DFT results

SiC (P6_3mc, No. 186), 4H polytype, in tension along [0001], other stresses relaxed
functional: DFT-r2SCAN
remark: not checked against measurements
engineering tensile strain at the peak stress: 15 %